## (10$\bar{1}$0)-oriented Pd$_6$Ge$_2$Sb surface [P$\bar{6}$2m], 6.2 Å slab
HSE06 results
density of states within about 0.2 eV of the Fermi level: 0.240 states/eV per atom

## Ca$_2$PdCuAl$_4$ [Amm2]
r2SCAN results
density of states within about 0.2 eV of the Fermi level: 0.385 states/eV per atom

## (11$\bar{2}$0)-oriented Ti$_3$NbC$_2$N$_2$ surface [R3m], 7.6 Å slab
PBEsol results
density of states within about 0.2 eV of the Fermi level: 0.415 states/eV per atom

## YAuSi [P6$_3$mc]
PBEsol results
density of states within about 0.2 eV of the Fermi level: 0.441 states/eV per atom

## (0001)-oriented Cu$_3$In$_2$ surface [P$\bar{3}$m1], 5.4 Å slab
vdW-DF3-opt1 results
remark: doubtful
density of states within about 0.2 eV of the Fermi level: 0.428 states/eV per atom

## Pt$_3$Ag$_2$, (0001) thin film, about 12 Å thick, with copper in place of the outermost platinum
HSE06 results
density of states within about 0.2 eV of the Fermi level: 0.272 states/eV per atom

## (001)-oriented HfNb$_2$Sb surface [Cmcm], 7.1 Å slab
AM05 results
density of states within about 0.2 eV of the Fermi level: 0.950 states/eV per atom

## (010)-oriented gallium surface [Cmcm], 16.0 Å slab
r2SCAN+D3(BJ) results
density of states within about 0.2 eV of the Fermi level: 0.357 states/eV per atom

## Nb3PdS6 [R-3], (11-20) surface, 11.6 Å film
HSE12s results
density of states within about 0.2 eV of the Fermi level: 0.251 states/eV per atom

## (101)-oriented TiNb$_2$Ga$_2$ surface [P4/mbm], 12.4 Å slab
r2SCAN results
density of states within about 0.2 eV of the Fermi level: 0.712 states/eV per atom

## LaNiCuSi2 [I-4m2], (100) surface, 4.1 Å film
r2SCAN+SOC results
remark: doubtful
density of states within about 0.2 eV of the Fermi level: 0.590 states/eV per atom

## SrLaCoH6 [F-43m]
r2SCAN results
density of states within about 0.2 eV of the Fermi level: 0.061 states/eV per atom
spin polarisation near the Fermi level: -36.27 %
largest spin moment on one atom: 1.357 μB